Computed values

Q: What does HSE06 on r2SCAN geometries give for an In atom (bonded to 6 O at 2.13 to 2.29 Å) in amorphous indium gallium oxide with an atomic In:Ga ratio of 1:1 (quenched sample no. 8, free of defects) (remark: such values missed their lab check, which had only other elements; a learned potential made the glass)?
A: The ¹¹⁵In quadrupole coupling C_Q (eQV_zz/h) is 155 MHz.

Q: What does LAK on r2SCAN geometries give for an In atom (bonded to 5 O; to 6 O without the defect; 3.77 Å from the defect) at an O vacancy (charge +2; the missing O was bonded to 4 In; nearest metals In at 2.2 Å, In at 2.4 Å, In at 2.7 Å, In at 2.7 Å and In at 3.3 Å) in amorphous indium gallium oxide with an atomic In:Ga ratio of 3:1 (remark: such values missed their lab check, which had only other elements; a learned potential made the glass; includes a lasting rearrangement of the glass)?
A: The ¹¹⁵In quadrupole coupling C_Q (eQV_zz/h) is -172 MHz.

Q: What does r2SCAN meta-GGA give for an In atom (bonded to 6 O; 3.90 Å from the defect) at an O vacancy holding one H (charge -1; as H on metal; the missing O was bonded to 1 In, 1 Ga and 2 Zn; nearest metals Ga at 1.7 Å, Zn at 1.9 Å, In at 2.1 Å, Zn at 2.2 Å and Zn at 3.4 Å) in a-InGaZnO4 model prepared by cooling at 270 K/ps (remark: such values missed their lab check, which had only other elements; a learned potential made the glass; metals trap two of the electrons, and in HSE06 such forms are almost never as stable as charge +1)?
A: The ¹¹⁵In quadrupole coupling C_Q (eQV_zz/h) is -149 MHz and the quadrupolar asymmetry is 0.63.

Q: What does r2SCAN meta-GGA give for an In atom (bonded to 6 O; to 5 O without the defect; 3.85 Å from the defect) at an O vacancy (charge 0; the missing O was bonded to 2 In and 2 Ga; nearest metals In at 1.7 Å, Ga at 1.7 Å, In at 2.1 Å, Ga at 2.9 Å and Ga at 3.6 Å) in amorphous indium gallium oxide with an atomic In:Ga ratio of 2:1 (remark: such values missed their lab check, which had only other elements; a learned potential made the glass; includes a lasting rearrangement of the glass)?
A: The ¹¹⁵In quadrupole coupling C_Q (eQV_zz/h) is 107 MHz and the quadrupolar asymmetry is 0.44.

Q: What does r2SCAN meta-GGA give for an In atom (bonded to 6 O; 3.84 Å from the defect) at an O vacancy with one H 3.5 Å away (charge -1; as H on metal; the missing O was bonded to 2 In and 1 Ga; the metals nearest to the vacant site are In at 1.7 Å, In at 1.8 Å, In at 2.1 Å, In at 3.0 Å and In at 3.6 Å) in amorphous In-Ga-Zn oxide (In:Ga:Zn = 4:1:1) (remark: such values missed their lab check, which had only other elements; a learned potential made the glass; it may ionize in a larger cell; metals trap two of the electrons, and in HSE06 such forms are almost never as stable as charge +1)?
A: The ¹¹⁵In quadrupole coupling C_Q (eQV_zz/h) is -177 MHz and the quadrupolar asymmetry is 0.36.

Task: estimate the r2SCAN meta-GGA result for an In atom (with a share of the trapped electrons; neighbours O at 2.12, 2.22, 2.29 and 2.38 Å; nearest metal Zn at 2.84 Å; 1.95 Å from the defect) at an O vacancy with one H 3.6 Å away (charge -1; as H on metal; the missing O was bonded to 1 In and 3 Zn; the metals nearest to the vacant site are In at 2.0 Å, Zn at 2.1 Å, In at 2.4 Å, In at 2.6 Å and Zn at 3.1 Å) in amorphous indium zinc oxide with an atomic In:Zn ratio of 1:1 (remark: such values missed their lab check, which had only other elements; a learned potential made the glass; it may ionize in a larger cell; metals trap two of the electrons, and in HSE06 such forms are almost never as stable as charge +1).
Answer: ¹¹⁵In quadrupole coupling C_Q (eQV_zz/h) -228 MHz and quadrupolar asymmetry 0.47

Task: estimate the r2SCAN meta-GGA result for an In atom (bonded to 6 O; 3.78 Å from the defect) at an O vacancy (charge 0; the missing O was bonded to 4 In; nearest metals In at 1.9 Å, In at 1.9 Å, In at 2.3 Å, In at 2.4 Å and In at 3.8 Å) in amorphous indium zinc oxide with an atomic In:Zn ratio of 5:1 (remark: such values missed their lab check, which had only other elements; a learned potential made the glass; it may ionize in a larger cell; the sign means little, as η is near 1).
Answer: ¹¹⁵In quadrupole coupling C_Q (eQV_zz/h) -156 MHz and quadrupolar asymmetry 0.90

Task: estimate the HSE06 on r2SCAN geometries result for an In atom (bonded to 6 O; 2.74 Å from the defect) at interstitial H (charge +1; as a hydroxyl; nearest metals Zn at 2.4 Å, Zn at 2.5 Å, In at 2.5 Å, Ga at 2.7 Å and In at 2.7 Å) in amorphous phase of In-Ga-Zn-O with 2:1:3 cation stoichiometry (remark: such values missed their lab check, which had only other elements; a learned potential made the glass; includes a lasting rearrangement of the glass).
Answer: ¹¹⁵In quadrupole coupling C_Q (eQV_zz/h) 225 MHz

Q: What does HSE06 on r2SCAN geometries give for an In atom (bonded to 5 O; 2.68 Å from the defect) at two interstitial H from a split H2 (charge 0; as one H on metal and a hydroxyl; the metals nearest to either H are Zn at 1.7 Å, Zn at 1.8 Å, In at 2.7 Å, Zn at 2.7 Å and Zn at 2.7 Å) in amorphous In-Ga-Zn oxide (In:Ga:Zn = 5:1:6) (remark: such values missed their lab check, which had only other elements; a learned potential made the glass)?
A: The ¹¹⁵In quadrupole coupling C_Q (eQV_zz/h) is -199 MHz.

Task: estimate the r2SCAN meta-GGA result for an In atom (bonded to 5 O; 3.98 Å from the defect) at interstitial H (charge -1; as H on metal; nearest metals Zn at 1.9 Å, Ga at 2.0 Å, In at 2.1 Å, In at 3.1 Å and In at 3.1 Å) in amorphous phase of In-Ga-Zn-O with 10:1:1 cation stoichiometry (remark: such values missed their lab check, which had only other elements; a learned potential made the glass; usually not the lowest form at this charge).
Answer: ¹¹⁵In quadrupole coupling C_Q (eQV_zz/h) 164 MHz and quadrupolar asymmetry 0.54

Q: What does HSE06 on r2SCAN geometries give for an In atom (bonded to 5 O; 3.99 Å from the defect) at an O vacancy holding two H (charge 0; as two H on metals; the missing O was bonded to 1 In, 1 Ga and 2 Zn; nearest metals Ga at 1.8 Å, Zn at 2.1 Å, In at 2.4 Å, Zn at 2.6 Å and Ga at 3.3 Å) in amorphous In-Ga-Zn oxide (In:Ga:Zn = 1:1:4) (remark: such values missed their lab check, which had only other elements; a learned potential made the glass)?
A: The ¹¹⁵In quadrupole coupling C_Q (eQV_zz/h) is 82 MHz.

Q: What does HSE06 on r2SCAN geometries give for an In atom (bonded to 5 O; 2.00 Å from the defect) at an O vacancy (charge +2; the missing O was bonded to 1 In and 3 Ga; nearest metals In at 2.0 Å, Ga at 2.3 Å, Ga at 2.3 Å, Ga at 2.6 Å and Ga at 3.4 Å) in amorphous phase of In-Ga-Zn-O with 1:2:1 cation stoichiometry (remark: such values missed their lab check, which had only other elements; a learned potential made the glass; includes a lasting rearrangement of the glass)?
A: The ¹¹⁵In quadrupole coupling C_Q (eQV_zz/h) is 197 MHz.